DFT results

SrH2S2 in P-3m1
functional: BEEF-vdW
orientationally averaged effective hole mass (harmonic average): 1.045 mₑ

copper cadmium germanium sulfide in I-42m, no. 121
functional: PBEsol
orientationally averaged effective hole mass (harmonic average): 0.211 mₑ
median optical excitation energy: 3.811 eV

GaAl2As3 in Cm, no. 8
functional: PBEsol
orientationally averaged effective hole mass (harmonic average): 0.182 mₑ

HgTeSe2 in C2/m, no. 12
functional: TPSS
orientationally averaged effective hole mass (harmonic average): 0.457 mₑ

Na2PdCrF7 in Imma, no. 74
functional: PBEsol
remark: doubtful: the cells may be in different spin or electronic states, so their differences needn't come from the stated change
orientationally averaged effective hole mass (harmonic average): 5.661 mₑ

MgCd2Zn5O8 in Pm, no. 6
functional: mBJ
orientationally averaged effective hole mass (harmonic average): 1.141 mₑ

HgPF6Br in P1
functional: HSE12+SOC
remark: doubtful
orientationally averaged effective hole mass (harmonic average): 5.487 mₑ

Sc6AlN7 in C2/m, no. 12
functional: mBEEF
orientationally averaged effective hole mass (harmonic average): 0.380 mₑ

Sr2Pb4Te3Se3 in C2/m
functional: mBEEF
remark: doubtful
orientationally averaged effective hole mass (harmonic average): 0.233 mₑ

Ge2PtS2Te2 in C2/m, no. 12, 2D sheet, 1 monolayer
functional: rVV10
orientationally averaged effective hole mass (harmonic average): 0.572 mₑ

RaSb2O6 in C2/m, no. 12
functional: PBEsol
remark: doubtful: the cell isn't fully relaxed
orientationally averaged effective hole mass (harmonic average): 1.992 mₑ

LiNaPb2Br6 in R3, no. 146
functional: PBEsol
orientationally averaged effective hole mass (harmonic average): 1.198 mₑ